Computed values

| Crystal | Space group | lab value | Method | Energy at which optical absorption first reaches 10 per micrometre [eV] | Reflectivity at 589 nm [%] | Index of refraction n for 589 nm light | 589 nm extinction coefficient | Index of refraction n for 193 nm light | 193 nm extinction coefficient |
|---|---|---|---|---|---|---|---|---|---|
| monoclinic antimony(III) telluride | P2_1/m | Sb2Te3 (trigonal, R-3m): refractive index 9 | r2SCANh | 0.984 | 56.81 | 4.853 | 3.269 | 0.947 | 1.811 |
| tetragonal Pb3SeTe2 | I4/mmm | - | r²SCAN | 1.504 | 61.06 | 6.468 | 3.266 | 1.302 | 1.210 |